Calculated properties

TM predicts that CaIrNiP₂(100) in I4̄m2 (7.9 Å thick film) has a vacuum work function of 3.9 eV.
LDA predicts that a neutral As-site vacancy (VAs) (site 1 of 3) in GaAl₅P₃As₃ in Pmm2 (24-atom host supercell, chemical potentials taken from the elemental phases) (remark: doubtful: it includes the strain energy of another functional's geometry) has a formation energy of 4.0 eV.
PBEsol predicts that NpS in Fm-3m has a bulk modulus of 107 GPa.
PBEsol predicts that K₃WS₄(001) in I4̄3m (19.0 Å thick film) (remark: doubtful) has an electronic density of states near the Fermi level (within about 0.2 eV) of 0.678 states/eV per atom.
PBEsol gives DyMn₂Ge₂(100) in I4/mmm (7.8 Å thick film) a mean nearest-neighbour distance of 2.492 Å, a slab thickness between the outermost nuclei of 6.133 Å and a minimum atomic pair distance r_min of 2.342 Å.
LDA predicts that a (001) thin film of WPd₄ (thickness: approx. 8 Å) has an electronic density of states near the Fermi level (within about 0.2 eV) of 0.877 states/eV per atom.
HSE06 predicts that VHg₂Ga in P4/mmm has an average volume per atom of 18 Å3/atom.
PBEsol predicts that WMo₃Ru₄(112̄0) in P6̄m2 (6.9 Å thick film) has a vacuum work function of 4.2 eV.
r2SCAN+rVV10 gives a Sb-on-Se substitution (SbSe) (site 1 of 3) in MgCu₂SiSe₄ in Pmn2₁ (1-in-16 replacement) (remark: doubtful: it includes the strain energy of another functional's geometry) a substitution energy of 2.1 eV.
r2SCAN gives La₃Al₂Sn₂(100) in Immm (11.0 Å thick film) a vacuum work function of 3.5 eV.
HSE06 gives Nb₃Rh₇(100) in C2/m (6.9 Å thick film) a computed band-gap energy of 0.0 eV.
SCAN+rVV10 gives HfV₂MoO₆ in R3 (remark: doubtful: it includes the strain energy of another functional's geometry) an E_f of -2.6 eV atom⁻¹.